- CdS (space group R3m, rhombohedral): r2SCAN+D3(BJ) computed minimum direct band gap 1.637 eV; vs expt.: CdS (wurtzite, P63mc): band gap = 2.42 eV (at Γ)
- CuAuPt2 (space group P63/mmc, hexagonal): EAM (force field) C44 37.85 GPa, ν_H 0.393, isotropic aggregate V_P 3.849 km/s, polycrystalline shear wave velocity 1.617 km/s, Θ_D (elastic) 223.0 K
- Ga2AgLa8 (space group P-1, triclinic), neutral gallium-site vacancy, 33-atom cell, chemical potentials of the pure elements: PBEsol energy of formation 1.68 eV
- Ti6Fe3CoZn2 (space group I4mm): PET-OMat-S (machine-learned potential) Hill shear modulus 61.25 GPa, Hill-averaged Young's modulus 160.4 GPa, maximum phonon frequency at Γ (simulation cell) 318.0 cm^-1, ν_H 0.310, isotropic aggregate V_P 5.869 km/s, polycrystalline shear wave velocity 3.082 km/s
- PdTa2Se6 (space group C2/m, monoclinic), neutral tantalum-site vacancy, 27-site supercell: TM mean density of states in a window of roughly ±0.4 eV centred on E_F 0.262 states/eV per atom
- GaInMg2 (space group P4/mmm, tetragonal), zinc dopant on an indium site, with 12.5% zinc: HSE06 mean density of states in a window of roughly ±0.4 eV centred on E_F 0.334 states/eV per atom
- InBi (space group P-6m2), (11-20) surface, 12.0 Å film: r2SCAN surface energy σ 0.34 J m-2
- Ir8Cu (space group I4/mmm), (110) surface, 11.4 Å film: PBEsol surface energy σ 3.25 J m-2